First-principles data

According to r2SCAN shifted to the HSE06 gap, Ba2CrNpS6 (C2/m) has a refractive index n (λ → ∞) of 3.06, a high-frequency dielectric constant ε∞ of 9.38, a refractive index n (λ = 589 nm) of 2.94, a birefringence Δn at long wavelengths of 0.051, a birefringence Δn at 589 nm of 0.204 and an E_onset (direct absorption, α = 1/μm) of 1.13 eV.